* subsurface interstitial O under the stepped Ir(211) surface, the most weakly bound atom of an adsorbed layer of 9.6 O atoms/nm² (7 per cell), with the others left on the surface, most stable site 2.15 to 4.3 Å deep: rev-vdW-DF2 height of O above the clean surface's top atoms -2.95 Å, distance from O to the nearest Ir 1.96 Å, distance from O to the nearest other O of the layer 4.31 Å, Bader charge of O -0.84 e
* gas-phase ion-pair formation e⁻ + tBuNHNH2 → (CH3)2CNHNH2⁺ + CH3⁻ + e⁻, parent molecule: tert-butylhydrazine: r2SCAN-D4//ωB97X-D3(BJ) (remark: not checked against measurements) thermochemical threshold energy at 0 K 8.35 eV
* gaseous Ga(C2H5)3: r2SCAN+rVV10 dimerisation energy (per dimer, negative if bound) -0.43 eV
* amorphous Al$_{2}$O$_{3}$ surface with an OH density of 7.2 nm⁻², reaction [C6H5N]H* + MoO2Br2 → [C6H5N]MoO2Br* + HBr at a full inhibitor layer of aniline (bound by aniline + OH* → C6H6N* + H2O; 4.5 per nm²), less one molecule per cell,, 1.11 nm² cell: optB88-vdW//r2SCAN+rVV10 (remark: not checked against measurements; one patch of a glass that a learned potential made; the slab has a lower form) transition-state energy (relative to the separated reactants) 0.32 eV, activation barrier (from the adsorbed state) 1.06 eV, reaction energy (from the separated reactants to the adsorbed products) -0.17 eV, reaction energy (from the separated reactants to the separated products) 0.02 eV
* tetragonal P4mm BaTiO$_{3}$(001) slab between two Rh-terminated RhAl(001) contacts held at the same potential, 17 cation planes thick, ending in BaO, CsCl-type RhAl strained to fit the film, abrupt single-domain model: r2SCAN+rVV10 (remark: not checked against measurements; the electrode is strained by up to 5.7%) out-of-plane polarization in the film's middle as a share of the bulk's 102 %
* P21/c ZrO$_{2}$ with 6.25% of the cations replaced by Mn, charge-balanced by O vacancies at 3.12% site concentration, stress-free, one quasi-random Zr30Mn2O62 cell: PBEsol (remark: not checked against measurements) shortest edge of the pseudocubic cell 5.137 Å, middle edge of the pseudocubic cell 5.198 Å, longest edge of the pseudocubic cell 5.298 Å
* zincblende GaAs, Si$_{Ga}$ center, charge +1, atom: As with 1 Si at 2.39 Å and 3 Ga at 2.49 Å, 2.4 Å from the defect: r2SCAN ΔSCF (remark: such values missed their lab check; one k-point can split like atoms by about 0.3 eV) core-level As 3d binding-energy shift (relative to the perfect crystal) 0.58 eV, initial-state part of the As 3d shift (relative to the perfect crystal) 0.58 eV, final-state (screening) part of the As 3d shift (relative to the perfect crystal) 0.00 eV
* InGaZnO$_{4}$ (amorphous, low density, 4.75 g/cm³), O atom (bonded to 2 In and 1 Ga at 1.82 to 2.22 Å) (the lower in coupling of 2 such), defect-free, quenched sample 2: r2SCAN (remark: such values missed their lab check; a learned potential made the glass; the sign means little, as η is near 1) quadrupole coupling C_Q of ¹⁷O -3.47 MHz, field-gradient asymmetry η 0.97
* N segregant at the coincidence interface between Rh(111) and β-Si$_{3}$N$_{4}$(0001), most stable interstitial site, one solute atom per 1.56 nm², matched at 25:3 surface cells, rotated by 30°, Si3N4 strained by 2% and 2%: r2SCAN (remark: not checked against measurements; an idealized interface, with no sites tried inside the Si3N4) segregation energy from an interstitial site in bulk Rh (negative if bound) -1.44 eV
* Si$_{3}$N$_{4}$ glass, reaction Si-N + NH3 → Si-NH2 + H-N of one molecule with one Si-N bond, at one 1.8 Å bond picked for a low transition state, with the attacked Si bonded to 4 N, and the leaving N to 3 Si at angles of 114° and 115° to the bond: r2SCAN+rVV10 (remark: barely checked against measurements; a learned potential made the glass; other bonds change too; probably about 0.2 eV too low, to judge by coupled cluster on molecules; the attacked bond doesn't fully break) transition-state energy (relative to the free gas and the empty glass) 0.91 eV
* W (Im-3m), H trapped at a vacancy, H next to 5 W: RPBE on rescaled r2SCAN geometries binding energy of interstitial H to the vacancy (positive if they attract, without zero-point energy) 1.20 eV
* Ba2Pd5Ge4 (Cmce), r2SCAN structure, axes c < a < b: r2SCAN + Boltzmann transport with a constant mean free path (remark: this method missed its lab check; the bands' parts of the mean Hall coefficient nearly cancel, so unequal scattering could change even its sign; so anisotropic that a polycrystal's value can lie far from the mean) apparent carrier density from the size of the mean Hall coefficient at 295 K 3.19 ×10²² cm⁻³, Hall mobility at 295 K per nm of mean free path 0.674 cm²/(V s)
* amorphous SiO$_{2}$ surface with an OH density of 4.1 nm⁻², reaction OH* + phenol → OPh* + H2O, 1.45 nm² cell, gas at 10 Pa: transition-state theory on HSE06-D3(BJ)//r2SCAN+rVV10 (remark: r2SCAN+rVV10 missed its lab check on sticking probabilities; one patch of a glass that a learned potential made; the slab has a lower form) log10 of the reverse rate constant in s⁻¹ (250 °C) 2.5, log10 of the reaction probability per collision (250 °C) -8.2
* GaN(0001), with OH on three in four of the top Ga atoms and H2O on the rest, surface Ga atom (bonded to O and 3 N; 1.8 Å below the surface's top heavy atom; one of 12 alike): r2SCAN+rVV10 (remark: the slab has an unscreened polarization field; the surface is metastable, as it has a lower form) bond length Ga-O 1.85 Å, shortest bond length Ga-N 1.94 Å, longest bond length Ga-N 1.95 Å
* an extra Ag atom in hydrogenated amorphous silicon, with 10% H, charge -1, Fermi level at mid-gap, mean over cells' lowest sites: r2SCAN (remark: not checked against measurements; a learned potential made the glass) solution energy (against bulk Ag) 0.35 eV, solution energy (against a free Ag atom) -2.52 eV
* gas-phase reaction GeCl2(NH3) → GeCl2 + NH3: a collision-limit estimate on PBE0-D3(BJ) (remark: not checked against measurements) log10 of an upper bound on the high-pressure rate constant in s⁻¹ (200 °C) 7.3, log10 of an upper bound on the high-pressure rate constant in s⁻¹ (300 °C) 9.0, log10 of an upper bound on the high-pressure rate constant in s⁻¹ (400 °C) 10.1